Relaxed structures from a DFT study of atomic Cl adsorbed on Si-terminated NiSi2(111) precovered with 5.2 CH2CHCH2 per nm²

They can include metastable forms and reference structures, such as a clean host or a free molecule. Learned potentials proposed many of the starting structures, and made any amorphous part.

A slab (C18ClH30Ni36Si72), relaxed in rev-vdW-DF2 with the first 54 atoms held:
157
Lattice="11.5344 0 0 -5.7672 9.9891 0 0 0 30" pbc="T T F"
Si 0 2.22 6
Si 3.845 2.22 6
Si 7.69 2.22 6
Si -1.922 5.55 6
Si 1.922 5.55 6
Si 5.767 5.55 6
Si -3.845 8.879 6
Si 0 8.879 6
Si 3.845 8.879 6
Ni 1.922 1.11 6.785
Ni 5.767 1.11 6.785
Ni 9.612 1.11 6.785
Ni 0 4.44 6.785
Ni 3.845 4.44 6.785
Ni 7.69 4.44 6.785
Ni -1.922 7.769 6.785
Ni 1.922 7.769 6.785
Ni 5.767 7.769 6.785
Si 0 0 7.57
Si 3.845 0 7.57
Si 7.69 0 7.57
Si -1.922 3.33 7.57
Si 1.922 3.33 7.57
Si 5.767 3.33 7.57
Si -3.845 6.659 7.57
Si 0 6.659 7.57
Si 3.845 6.659 7.57
Si 1.922 1.11 9.139
Si 5.767 1.11 9.139
Si 9.612 1.11 9.139
Si 0 4.44 9.139
Si 3.845 4.44 9.139
Si 7.69 4.44 9.139
Si -1.922 7.769 9.139
Si 1.922 7.769 9.139
Si 5.767 7.769 9.139
Ni 0 0 9.924
Ni 3.845 0 9.924
Ni 7.69 0 9.924
Ni -1.922 3.33 9.924
Ni 1.922 3.33 9.924
Ni 5.767 3.33 9.924
Ni -3.845 6.659 9.924
Ni 0 6.659 9.924
Ni 3.845 6.659 9.924
Si 0 2.22 10.709
Si 3.845 2.22 10.709
Si 7.69 2.22 10.709
Si -1.922 5.55 10.709
Si 1.922 5.55 10.709
Si 5.767 5.55 10.709
Si -3.845 8.879 10.709
Si 0 8.879 10.709
Si 3.845 8.879 10.709
Si 7.706 0 12.301
Si -1.907 3.322 12.292
Si 1.954 3.305 12.297
Si 5.8 3.315 12.307
Si 0.019 6.633 12.292
Si 3.872 6.633 12.29
Si -3.818 6.651 12.281
Si -5.76 9.978 12.278
Si -1.892 9.981 12.289
Ni 0.012 2.207 13.027
Ni -1.903 5.542 13.036
Ni 5.803 5.55 13.026
Ni -3.827 8.883 12.983
Ni 0.007 8.852 13.04
Ni 3.861 8.852 13.017
Ni 3.881 2.203 13.095
Ni 7.728 2.217 13.08
Ni 1.95 5.506 13.052
Si 1.934 7.744 13.738
Si 1.925 1.104 13.799
Si 5.813 1.075 13.849
Si -0.004 4.415 13.799
Si 3.904 4.449 13.833
Si 7.707 4.446 13.83
Si -1.94 7.755 13.841
Si 5.81 7.757 13.847
Si 9.657 1.082 13.858
Si -3.831 8.979 15.341
Si 3.864 8.801 15.396
Si 0.065 2.192 15.512
Si 4.012 2.226 15.544
Si -1.995 5.528 15.528
Si 1.939 5.493 15.501
Si 5.872 5.576 15.534
Si -0.006 8.771 15.489
Si 7.802 2.076 15.56
Ni 2.079 1.205 16.042
Ni -0.027 4.439 16.022
Ni 1.944 7.7 15.968
Ni 5.88 0.972 16.109
Ni 9.749 0.977 16.124
Ni 7.704 4.272 16.066
Ni 3.913 4.468 16.079
Ni -1.997 7.744 16.092
Ni 5.838 7.829 16.113
Si -1.849 3.23 16.939
Si 5.818 3.231 16.942
Si 1.976 3.4 16.924
Si -0.053 6.629 16.88
Si 3.896 6.678 16.906
Si 2.033 9.849 16.944
Si -1.851 9.955 16.918
Si -3.857 7.632 17.529
Si 5.159 9.51 17.594
H 1.35 0.977 17.964
C 0.92 0.141 18.571
H 0.967 4.607 18.744
H 0.133 8.127 18.687
H 4.355 2.829 18.756
C 5.425 3.1 18.821
C 9.39 3.314 18.837
C 1.496 3.641 18.793
C 0.148 7.024 18.758
C 3.852 7.224 18.75
C -3.736 9.105 18.814
C 2.523 9.48 18.777
C -2.353 9.783 18.769
H 8.294 3.162 18.887
Cl 7.348 5.955 18.866
C 3.885 8.762 18.874
H 0.725 2.885 19
H 1.167 6.744 19.061
H -1.964 4.342 19.183
H 4.771 6.799 19.191
H 8.354 0.476 19.262
H 3.399 0.776 19.273
H 6.049 1.059 19.318
H 10.18 1.322 19.313
H 5.474 4.109 19.259
H 3.003 6.778 19.294
H 1.734 8.93 19.312
H -1.584 9.172 19.27
H 0.599 0.614 19.514
H -1.884 6.834 19.592
C 6.102 2.094 19.675
C 10.028 2.316 19.738
C -0.834 6.602 19.787
H -3.888 8.634 19.803
C 2.493 3.686 19.894
H 3.199 4.523 19.871
H 4.309 9.001 19.87
C 6.707 2.352 20.84
C 2.557 2.821 20.915
C -0.512 6.013 20.944
H 1.866 1.978 20.994
C -1.168 2.513 21.017
H 6.785 3.372 21.229
H 0.518 5.745 21.195
H 7.16 1.56 21.437
H -1.295 3.479 21.506
H -0.744 1.704 21.618
H 3.306 2.924 21.701
H -1.279 5.777 21.684

A slab (C18ClH30Ni36Si72), relaxed in rev-vdW-DF2 with the first 54 atoms held:
157
Lattice="11.5344 0 0 -5.7672 9.9891 0 0 0 30" pbc="T T F"
Si 0 2.22 6
Si 3.845 2.22 6
Si 7.69 2.22 6
Si -1.922 5.55 6
Si 1.922 5.55 6
Si 5.767 5.55 6
Si -3.845 8.879 6
Si 0 8.879 6
Si 3.845 8.879 6
Ni 1.922 1.11 6.785
Ni 5.767 1.11 6.785
Ni 9.612 1.11 6.785
Ni 0 4.44 6.785
Ni 3.845 4.44 6.785
Ni 7.69 4.44 6.785
Ni -1.922 7.769 6.785
Ni 1.922 7.769 6.785
Ni 5.767 7.769 6.785
Si 0 0 7.57
Si 3.845 0 7.57
Si 7.69 0 7.57
Si -1.922 3.33 7.57
Si 1.922 3.33 7.57
Si 5.767 3.33 7.57
Si -3.845 6.659 7.57
Si 0 6.659 7.57
Si 3.845 6.659 7.57
Si 1.922 1.11 9.139
Si 5.767 1.11 9.139
Si 9.612 1.11 9.139
Si 0 4.44 9.139
Si 3.845 4.44 9.139
Si 7.69 4.44 9.139
Si -1.922 7.769 9.139
Si 1.922 7.769 9.139
Si 5.767 7.769 9.139
Ni 0 0 9.924
Ni 3.845 0 9.924
Ni 7.69 0 9.924
Ni -1.922 3.33 9.924
Ni 1.922 3.33 9.924
Ni 5.767 3.33 9.924
Ni -3.845 6.659 9.924
Ni 0 6.659 9.924
Ni 3.845 6.659 9.924
Si 0 2.22 10.709
Si 3.845 2.22 10.709
Si 7.69 2.22 10.709
Si -1.922 5.55 10.709
Si 1.922 5.55 10.709
Si 5.767 5.55 10.709
Si -3.845 8.879 10.709
Si 0 8.879 10.709
Si 3.845 8.879 10.709
Si -1.904 3.325 12.291
Si 1.953 3.308 12.298
Si 5.801 3.317 12.306
Si 0.019 6.634 12.295
Si 3.868 6.63 12.291
Si -3.818 6.651 12.281
Si -5.76 9.977 12.279
Si -1.892 9.982 12.289
Si 1.94 9.987 12.3
Ni 0.011 2.21 13.025
Ni -1.902 5.544 13.034
Ni 5.801 5.551 13.026
Ni 3.859 8.848 13.017
Ni -3.826 8.881 12.982
Ni 0.008 8.855 13.041
Ni 3.883 2.205 13.092
Ni 7.731 2.217 13.075
Ni 1.944 5.505 13.058
Si 1.931 7.743 13.747
Si 1.924 1.105 13.788
Si 5.815 1.078 13.845
Si -0.009 4.415 13.822
Si 7.709 4.447 13.825
Si 3.902 4.451 13.833
Si -1.938 7.755 13.844
Si 5.81 7.757 13.848
Si 9.659 1.08 13.852
Si -3.83 8.98 15.341
Si 3.858 8.794 15.396
Si 7.813 2.08 15.544
Si 0.066 2.192 15.512
Si 4.018 2.235 15.539
Si -1.995 5.534 15.53
Si 1.921 5.494 15.515
Si 5.869 5.58 15.538
Si -0.004 8.78 15.498
Ni 2.083 1.21 16.024
Ni 1.936 7.701 15.979
Ni 5.889 0.985 16.104
Ni 9.757 0.969 16.116
Ni 7.702 4.277 16.058
Ni -0.04 4.436 16.053
Ni 3.907 4.476 16.078
Ni -1.992 7.748 16.093
Ni 5.84 7.836 16.115
Si 5.82 3.237 16.945
Si 9.673 3.219 16.945
Si 1.983 3.39 16.924
Si -0.063 6.64 16.91
Si 3.896 6.682 16.909
Si 2.037 9.856 16.944
Si -1.852 9.969 16.899
Si -3.844 7.642 17.537
Si 5.162 9.514 17.6
H 1.341 0.992 17.983
C 0.921 0.147 18.581
H 8.193 2.665 18.715
H 4.336 2.853 18.74
H 1.055 4.608 18.743
C -2.344 9.799 18.747
C 5.41 3.105 18.822
C 9.182 3.158 18.807
C 1.526 3.616 18.802
C 0.146 6.92 18.812
C 3.851 7.228 18.754
C -3.724 9.118 18.812
C 2.526 9.486 18.779
Cl 7.318 5.982 18.863
H 0.086 8.011 18.946
C 3.886 8.765 18.877
H 0.712 2.901 18.99
H 1.196 6.64 19
H 8.968 4.18 19.146
H 4.769 6.801 19.194
H -1.569 9.177 19.22
H 8.36 0.477 19.275
H 3.42 0.787 19.26
H 6.013 1.054 19.312
H 5.47 4.11 19.265
H 3.001 6.785 19.3
H 1.733 8.931 19.303
H 0.598 0.601 19.533
H 10.318 1.414 19.51
C 6.049 2.083 19.689
H -0.792 5.135 19.693
C 9.974 2.407 19.812
C -0.738 6.223 19.784
H -3.857 8.642 19.8
C 2.499 3.62 19.924
H 3.211 4.452 19.937
H 4.31 9.004 19.873
C -1.41 6.817 20.774
C 6.596 2.321 20.886
C 2.528 2.737 20.931
H -1.375 7.898 20.935
H 1.83 1.898 20.977
C -1.299 2.817 21.059
H 6.656 3.334 21.294
H -1.63 3.791 21.428
H 7.022 1.518 21.49
H -2.027 6.241 21.466
H 3.256 2.822 21.739
H -0.74 2.192 21.757

A slab (C18ClH30Ni36Si72), relaxed in rev-vdW-DF2 with the first 54 atoms held:
157
Lattice="11.5344 0 0 -5.7672 9.9891 0 0 0 30" pbc="T T F"
Si 0 2.22 6
Si 3.845 2.22 6
Si 7.69 2.22 6
Si -1.922 5.55 6
Si 1.922 5.55 6
Si 5.767 5.55 6
Si -3.845 8.879 6
Si 0 8.879 6
Si 3.845 8.879 6
Ni 1.922 1.11 6.785
Ni 5.767 1.11 6.785
Ni 9.612 1.11 6.785
Ni 0 4.44 6.785
Ni 3.845 4.44 6.785
Ni 7.69 4.44 6.785
Ni -1.922 7.769 6.785
Ni 1.922 7.769 6.785
Ni 5.767 7.769 6.785
Si 0 0 7.57
Si 3.845 0 7.57
Si 7.69 0 7.57
Si -1.922 3.33 7.57
Si 1.922 3.33 7.57
Si 5.767 3.33 7.57
Si -3.845 6.659 7.57
Si 0 6.659 7.57
Si 3.845 6.659 7.57
Si 1.922 1.11 9.139
Si 5.767 1.11 9.139
Si 9.612 1.11 9.139
Si 0 4.44 9.139
Si 3.845 4.44 9.139
Si 7.69 4.44 9.139
Si -1.922 7.769 9.139
Si 1.922 7.769 9.139
Si 5.767 7.769 9.139
Ni 0 0 9.924
Ni 3.845 0 9.924
Ni 7.69 0 9.924
Ni -1.922 3.33 9.924
Ni 1.922 3.33 9.924
Ni 5.767 3.33 9.924
Ni -3.845 6.659 9.924
Ni 0 6.659 9.924
Ni 3.845 6.659 9.924
Si 0 2.22 10.709
Si 3.845 2.22 10.709
Si 7.69 2.22 10.709
Si -1.922 5.55 10.709
Si 1.922 5.55 10.709
Si 5.767 5.55 10.709
Si -3.845 8.879 10.709
Si 0 8.879 10.709
Si 3.845 8.879 10.709
Si 0.017 0.005 12.291
Si -1.905 3.324 12.308
Si 1.934 3.338 12.286
Si 5.798 3.307 12.282
Si -3.793 6.621 12.294
Si 0.013 6.634 12.305
Si 3.881 6.652 12.295
Si -1.895 9.965 12.279
Si 1.948 9.979 12.295
Ni 0.022 2.23 13.047
Ni 3.849 2.2 12.983
Ni 5.819 5.511 13.038
Ni 1.96 5.559 13.026
Ni -3.819 8.847 13.003
Ni 0.024 8.858 13.011
Ni 7.707 2.208 13.058
Ni -1.901 5.522 13.129
Ni 3.872 8.884 13.057
Si 5.79 7.732 13.728
Si 1.938 1.09 13.786
Si 5.777 1.085 13.789
Si 3.873 4.411 13.793
Si -1.879 7.775 13.847
Si 1.931 7.776 13.816
Si 9.634 1.125 13.855
Si 0.058 4.438 13.857
Si 7.719 4.412 13.949
Si 3.843 2.114 15.348
Si -3.853 8.851 15.367
Si 7.812 2.249 15.525
Si 0.088 2.253 15.521
Si 5.863 5.468 15.481
Si 2.05 5.584 15.476
Si 3.877 8.895 15.517
Si 0.031 8.961 15.532
Si -1.763 5.617 15.612
Ni 1.94 1.032 16.041
Ni 5.871 1.21 16.018
Ni 3.926 4.389 16.028
Ni 5.776 7.718 15.951
Ni 9.72 1.122 16.111
Ni 0.185 4.471 16.112
Ni 1.955 7.81 16.054
Ni -1.892 7.906 16.104
Ni 7.893 4.478 16.258
Si -3.788 6.757 16.842
Si 7.732 0.039 16.938
Si 2.072 3.248 16.942
Si 3.908 6.619 16.867
Si -5.707 9.918 16.893
Si -1.695 3.329 17.032
Si 0.083 6.742 16.982
Si 5.106 2.945 17.334
Si -2.676 9.649 17.608
Cl 6.805 3.906 18.37
H 2.52 6.254 18.728
C -4.025 7.234 18.666
C -5.328 9.46 18.722
C 4.014 2.277 18.804
C 2.586 2.875 18.77
C 3.549 6.658 18.758
C -3.961 8.762 18.817
C 7.608 0.211 18.863
H 5.12 0.417 18.868
C 4.071 0.741 18.886
C -1.228 3.364 18.941
H -1.314 6.227 18.868
C -0.397 6.845 18.866
H 7.124 1.201 18.968
H -0.649 2.424 19.022
H -0.499 4.179 19.02
H 6.565 6.82 19.047
H -0.726 7.883 19.044
H 3.448 7.708 19.071
H 9.705 0.75 19.184
H 1.853 2.199 19.245
H -3.221 6.753 19.249
H 5.398 8.848 19.151
H 1.14 9.442 19.248
H 0.461 0.42 19.289
H 2.558 3.825 19.328
H 4.511 4.822 19.485
C 8.873 0.218 19.651
H 4.523 2.662 19.71
C 4.342 5.871 19.735
H -3.555 8.967 19.826
H 3.667 0.422 19.867
H 0.953 5.395 19.858
C 9.301 3.453 20.035
C 0.509 6.394 19.955
H 8.589 2.63 20.113
C -2.309 4.439 20.939
C 4.834 6.333 20.89
C 3.279 9.675 20.864
H -1.611 5.278 20.954
C 0.767 7.092 21.067
H 4.704 7.373 21.195
H 0.323 8.078 21.231
H 2.485 9.129 21.376
H 4.233 9.774 21.387
H 5.399 5.682 21.561
H 8.459 4.421 21.716
H 1.421 6.701 21.847

A slab (C18H30Ni36Si72), relaxed in rev-vdW-DF2 with the first 54 atoms held:
156
Lattice="11.5344 0 0 -5.7672 9.9891 0 0 0 30" pbc="T T F"
Si 0 2.22 6
Si 3.845 2.22 6
Si 7.69 2.22 6
Si -1.922 5.55 6
Si 1.922 5.55 6
Si 5.767 5.55 6
Si -3.845 8.879 6
Si 0 8.879 6
Si 3.845 8.879 6
Ni 1.922 1.11 6.785
Ni 5.767 1.11 6.785
Ni 9.612 1.11 6.785
Ni 0 4.44 6.785
Ni 3.845 4.44 6.785
Ni 7.69 4.44 6.785
Ni -1.922 7.769 6.785
Ni 1.922 7.769 6.785
Ni 5.767 7.769 6.785
Si 0 0 7.57
Si 3.845 0 7.57
Si 7.69 0 7.57
Si -1.922 3.33 7.57
Si 1.922 3.33 7.57
Si 5.767 3.33 7.57
Si -3.845 6.659 7.57
Si 0 6.659 7.57
Si 3.845 6.659 7.57
Si 1.922 1.11 9.139
Si 5.767 1.11 9.139
Si 9.612 1.11 9.139
Si 0 4.44 9.139
Si 3.845 4.44 9.139
Si 7.69 4.44 9.139
Si -1.922 7.769 9.139
Si 1.922 7.769 9.139
Si 5.767 7.769 9.139
Ni 0 0 9.924
Ni 3.845 0 9.924
Ni 7.69 0 9.924
Ni -1.922 3.33 9.924
Ni 1.922 3.33 9.924
Ni 5.767 3.33 9.924
Ni -3.845 6.659 9.924
Ni 0 6.659 9.924
Ni 3.845 6.659 9.924
Si 0 2.22 10.709
Si 3.845 2.22 10.709
Si 7.69 2.22 10.709
Si -1.922 5.55 10.709
Si 1.922 5.55 10.709
Si 5.767 5.55 10.709
Si -3.845 8.879 10.709
Si 0 8.879 10.709
Si 3.845 8.879 10.709
Si 7.712 0.002 12.3
Si -1.9 3.318 12.29
Si 1.952 3.305 12.299
Si 5.792 3.3 12.31
Si -3.825 6.634 12.276
Si 0.026 6.643 12.29
Si 3.868 6.629 12.291
Si -1.904 9.974 12.291
Si 5.773 9.973 12.278
Ni 0.013 2.2 13.03
Ni -1.892 5.542 13.011
Ni 5.792 5.531 13.017
Ni 3.865 8.849 13.022
Ni -3.844 8.857 13.001
Ni 0.011 8.872 13.038
Ni 3.869 2.189 13.104
Ni 7.732 2.215 13.077
Ni 1.947 5.507 13.056
Si 1.931 7.747 13.739
Si 1.917 1.095 13.8
Si -0.008 4.412 13.804
Si 3.9 4.438 13.842
Si 7.716 4.45 13.806
Si -1.926 7.755 13.81
Si 5.817 1.089 13.874
Si 9.66 1.08 13.863
Si 5.796 7.733 13.856
Si -3.817 8.972 15.349
Si 3.858 8.798 15.4
Si 7.824 2.104 15.545
Si 0.07 2.173 15.526
Si -1.956 5.537 15.489
Si 1.934 5.492 15.502
Si 5.865 5.548 15.527
Si 0.03 8.824 15.483
Si 4.02 2.243 15.581
Ni 2.092 1.196 16.039
Ni 7.73 4.311 16.028
Ni -0.019 4.42 16.029
Ni 1.939 7.706 15.97
Ni -1.919 7.757 16.047
Ni 5.899 1.032 16.147
Ni 9.746 0.972 16.132
Ni 3.906 4.469 16.096
Ni 5.793 7.779 16.131
Si -1.864 3.255 16.939
Si 1.973 3.387 16.933
Si -0.017 6.628 16.857
Si 3.85 6.67 16.915
Si -1.827 9.958 16.92
Si 5.865 3.29 16.965
Si 2.023 9.865 16.96
Si -3.827 7.607 17.375
Si 5.125 9.483 17.599
H 1.343 0.891 17.98
C 0.915 0.046 18.576
H 0.09 8.062 18.739
H 8.207 2.858 18.77
C 9.245 3.236 18.819
C 1.477 3.569 18.807
H 0.877 4.493 18.779
C 0.047 6.957 18.755
C 3.802 7.213 18.763
C -3.733 9.012 18.771
C 2.49 9.476 18.791
C -2.358 9.708 18.758
C 5.671 3.437 18.884
C 3.849 8.752 18.887
H 0.764 2.754 18.992
H 4.589 3.628 18.966
H -2.344 4.268 19.199
H 6.19 4.351 19.221
H 1.01 6.618 19.165
H -2.088 6.678 19.239
H 4.711 6.777 19.218
H 8.318 0.464 19.297
H 3.368 0.691 19.281
H 10.281 1.377 19.307
H 2.938 6.78 19.295
H 1.691 8.919 19.304
H -1.587 9.102 19.258
H 5.617 1.295 19.379
H 0.604 0.487 19.54
C -1.074 6.532 19.635
C 6.005 2.258 19.731
C 10.002 2.343 19.736
H -3.88 8.489 19.736
C 2.468 3.657 19.909
H 3.072 4.571 19.941
H 4.28 8.992 19.88
H 2.037 1.835 20.913
C 6.699 2.296 20.874
C 2.635 2.749 20.88
C -0.925 6.04 20.869
C -1.224 2.576 21.016
H 7.118 3.229 21.26
H 0.061 5.867 21.307
H 6.885 1.394 21.459
H -1.477 3.513 21.512
H -1.791 5.792 21.485
H -0.693 1.83 21.611
H 3.375 2.887 21.669
